Computed values

Task: estimate the HSE06 on r2SCAN+rVV10 geometries result for Mg-Si co-doped h-BN-like Al0.67Sc0.33N (2.08% Mg, 2.08% Si of cation sites), constrained to be planar (zero external stress, random alloy modelled by one Al30Sc16SiMgN48 SQS) (remark: this method missed its lab check).
Answer: calculated band gap (counting any defect levels) 2.88 eV

Task: estimate the HSE06 on r2SCAN+rVV10 geometries result for perovskite BaZrO3 with 2 Y for Ba and 1 Ba vacancy in 8 formula units (lowest arrangement found, stress-free, space group Pmm2) (remark: not checked against measurements).
Answer: calculated band gap 5.07 eV

Task: estimate the DD-PBE0 on r2SCAN+rVV10 geometries result for rock-salt CaO with 8 Zn for Ca in 16 formula units (one quasi-random cell, stress-free, space group P1) (remark: not checked against measurements).
Answer: calculated band gap 4.28 eV

Task: estimate the HSE06 on r2SCAN+rVV10 geometries result for Ruddlesden-Popper-type Sr5Ti4O13 with 2 K and 2 Ta substituting for Sr and Ti, respectively, per 2 formula units (most stable configuration found, fully relaxed cell, C2 symmetry) (remark: not checked against measurements).
Answer: calculated band gap 3.56 eV

Task: estimate the HSE result for lanthanum and phosphorus co-doped HfO2, monoclinic P21/c polymorph, 3.12% and 3.12% of cation sites respectively (zero external stress, random alloy modelled by one Hf30LaPO64 SQS) (remark: not checked against measurements).
Answer: calculated band gap (counting any defect levels) 5.89 eV

Q: What does HSE give for yttrium and tungsten co-doped ZrO2, monoclinic P21/c polymorph, 6.25% and 3.12% of cation sites respectively (zero external stress, random alloy modelled by one Zr29Y2WO64 SQS) (remark: not checked against measurements)?
A: The calculated band gap (counting any defect levels) is 4.03 eV.

Task: estimate the HSE06 on r2SCAN+rVV10 geometries result for polar orthorhombic ZrO2 (Pca2₁) with N on 3.12% of anion sites, charge-compensated by vacancies on 1.56% of O sites (Zr32O61N2 supercell of a (111) film at +2% biaxial strain, uniform switching path through Pbcm with oxygen crossing the cation planes).
Answer: calculated band gap (at the transition state) 4.18 eV

Task: estimate the HSE06 on r2SCAN+rVV10 geometries result for polar orthorhombic (Pca21) Hf0.5Zr0.5O2 with Ba on 3.12% of the cation sites and compensating vacancies on 1.56% of the O sites (film orientation (001), biaxial strain +2%, one Zr16Hf15BaO63 SQS, switching path: uniform, via Pbcm, oxygen through the cation planes).
Answer: calculated band gap (at the transition state) 4.68 eV

Q: What does HSE06 on r2SCAN+rVV10 geometries give for HfO2 (polar orthorhombic, No. 29) doped with Mg and W on 6.25% and 6.25% of the cation sites respectively (unstressed, one Hf28Mg2W2O64 SQS, +P to −P along the lowest unconstrained path located, 32 f.u. switched)?
A: The calculated band gap (at the transition state) is 4.23 eV.

Task: estimate the GGA-PBEsol result for antipolar orthorhombic (Pbca) HfO2 with La on 12.5% of the cation sites and compensating vacancies on 3.12% of the O sites (clamped to the polar phase's (111) plane at -2% biaxial strain, in its own lowest orientation, one quasi-random Hf28La4O62 cell) (remark: not checked against measurements).
Answer: calculated band gap (counting any defect levels) 3.91 eV

Task: estimate the HSE06 on r2SCAN+rVV10 geometries result for polar orthorhombic (Pca21) Hf0.25Zr0.75O2 with Ga on 12.5% of the cation sites and compensating vacancies on 3.12% of the O sites (zero stress, one Zr21Hf7Ga4O62 SQS supercell, coherent switching, oxygen moving across the cation planes, Pbcm pathway) (remark: the polar phase is strongly distorted; includes an atom's hop to another site).
Answer: calculated band gap (at the transition state) 5.03 eV

Q: What does HSE06 on r2SCAN+rVV10 geometries give for polar orthorhombic (Pca21) HfO2 with Y on 12.5% of the cation sites and compensating vacancies on 3.12% of the O sites (film orientation (111), biaxial strain +2%, one Hf28Y4O62 SQS, switching path: uniform, via Pbcm, oxygen through the cation planes)?
A: The calculated band gap (at the transition state) is 4.94 eV.

Q: What does r2SCAN+rVV10 give for antipolar Pbca-HfO2 with 6.25% of the host cations replaced by lanthanum and 1.56% of the oxygen sites left vacant to compensate (in-plane cell vectors of the polar phase's (111) plane scaled by -2% biaxial strain, own orientation of lowest energy, one special quasi-random Hf30La2O63 cell) (remark: not checked against measurements)?
A: The calculated band gap (counting any defect levels) is 3.95 eV.

Task: estimate the HSE06 on r2SCAN+rVV10 geometries result for BP on MoSSe (Se-Mo-S from the bottom) in AbA Ca stacking (anion positions in capital letters, lowest plane first, strained to remove the lattice mismatch) (remark: not checked against measurements).
Answer: calculated band gap 1.35 eV

Task: estimate the DD-PBE0 on r2SCAN+rVV10 geometries result for a 16-formula-unit rock-salt MgO cell with 1 Ti on the Mg sublattice and 1 empty Mg site (lowest-energy config. found, stress = 0, SG I4/mmm) (remark: not checked against measurements).
Answer: calculated band gap 6.21 eV

Task: estimate the r²SCAN result for polar orthorhombic (Pca21) HfO2 with Ca on 6.25% of the cation sites and compensating vacancies on 3.12% of the O sites (in-plane cell vectors of the polar phase's (111) plane scaled by +2% biaxial strain, own orientation of lowest energy, one special quasi-random Hf30Ca2O62 cell) (remark: not checked against measurements).
Answer: calculated band gap (counting any defect levels) 4.13 eV

Task: estimate the HSE06 on r2SCAN+rVV10 geometries result for ZrO2 (polar orthorhombic, No. 29) doped with Mg and W on 6.25% and 6.25% of the cation sites respectively (stress-free, one SQS (Zr28Mg2W2O64), homogeneous switching, polar layers become spacers and spacers become polar) (remark: the band's highest image may be no saddle; another path to the same state is lower).
Answer: calculated band gap (at the transition state) 4.44 eV

Task: estimate the HSE06 on r2SCAN+rVV10 geometries result for GaN (wurtzite), Mg content 16.7% and Sn content 16.7% of cation sites (unstressed, one Ga32Mg8Sn8N48 SQS, +P to −P along the lowest unconstrained path located, 48 f.u. switched).
Answer: calculated band gap (at the transition state) 1.88 eV

Task: estimate the r²SCAN result for planar-constrained layered-hexagonal Zn0.67Mg0.33O:S (S on 8.33% of anion sites) (zero external stress, random alloy modelled by one Zn32Mg16O44S4 SQS) (remark: the same calculation in HSE06 missed its lab check).
Answer: calculated band gap (counting any defect levels) 2.01 eV

Q: What does GGA-PBEsol give for (Sr, Ta)-codoped t-Hf0.5Zr0.5O2 (P42/nmc) with dopants on 6.25% and 12.5% of cation sites, respectively (zero external stress, random alloy modelled by one Hf13Zr13Ta4Sr2O64 SQS) (remark: not checked against measurements; the tetragonal cell is distorted, and is tetragonal only on average)?
A: The calculated band gap (counting any defect levels) is 3.49 eV.

Q: What does r2SCAN+rVV10 give for Li-Si co-doped h-BN-like GaN (2.08% Li, 4.17% Si of cation sites), constrained to be planar (zero external stress, random alloy modelled by one Ga45Si2LiN48 SQS) (remark: the same calculation in HSE06 missed its lab check)?
A: The calculated band gap (counting any defect levels) is 1.86 eV.

Q: What does LDA give for polar orthorhombic (Pca21) HfO2 with Lu on 6.25% of the cation sites and compensating vacancies on 1.56% of the O sites (in-plane cell vectors of the polar phase's (111) plane scaled by 0% biaxial strain, own orientation of lowest energy, one special quasi-random Hf30Lu2O63 cell) (remark: not checked against measurements)?
A: The calculated band gap (counting any defect levels) is 3.37 eV.

Q: What does r²SCAN give for HfO2 (polar orthorhombic, No. 29) doped with Sc and Mo on 12.5% and 6.25% of the cation sites respectively (zero external stress, random alloy modelled by one Hf26Sc4Mo2O64 SQS) (remark: not checked against measurements)?
A: The calculated band gap (counting any defect levels) is 2.03 eV.

Q: What does LDA give for polar orthorhombic (Pca21) Hf0.75Zr0.25O2 with Gd on 12.5% of the cation sites and compensating vacancies on 3.12% of the O sites (stress-free, one quasi-random Hf21Zr7Gd4O62 cell) (remark: not checked against measurements; 4f levels left out)?
A: The calculated band gap (counting any defect levels) is 3.80 eV.